DFT (r2SCAN) gives Ba5Au2In intermetallic in I4/mcm an electron count per formula unit in the interstitial region of 0.04.